Computed values

According to r²SCAN, tetragonal Cu₃GaOs₄La₂C₂ [I4mm] (remark: doubtful: the cell and its end members may not have kept one structure) has a mixing enthalpy with respect to P4/mmm LaOs₂Ga₂C and P4/mmm LaOs₂Cu₂C of -33.57 meV/atom.